{"compound": "Hf₃TiWC₅", "space_group": "Cm", "method": "r2SCAN", "density [g/cm³]": 11.94, "E_coh [eV/atom]": 7.80, "DOS at the Fermi level [per eV per atom]": 0.278}